When a threefold-coordinated Si atom (O_3≡Si•) near the interface of SiO2 on Si(001) (model 3) (3.6 Å into the a-SiO2 from interface 2) is calculated with HISS (remark: one site in one model; the same calculation in HSE06 missed its lab check), the +1/0 trap level above the silicon valence band edge is 0.28 eV.
When interstitial H near the interfaces of the HfO2/SiO2/Si(001) structure (d = 0.2 Å into a-SiO2 from interface #1, Si(001) (upper face)/SiO2, CN = 2 (to Si) for q = +1, CN = 1 (to Si) for q = -1) is calculated with HISS (remark: one site in one model; a metastable level in HSE06; its depth differs with its charge; the same calculation in HSE06 missed its lab check), the +1/0 trap level above the silicon valence band edge is 0.93 eV.